Task: estimate the DFT-PBEsol result for tetragonal Ga$_2$AlP$_2$Bi in I$\bar{4}$m2, #119.
Answer: energy of formation -0.21 eV/atom